| formula | space group | functional | volume [Å³/atom] |
|---|---|---|---|
| TaRhNi$_2$ | P4/mmm | hybrid DFT (HSE06) | 12.8 |